Calculated properties

| Compound | Space group | Theory | Average DOS within approximately ±0.4 eV of the Fermi level [states/eV per atom] |
|---|---|---|---|
| L12 PdCu3 | Pm-3m, cubic | rev-vdW-DF2 | 0.380 |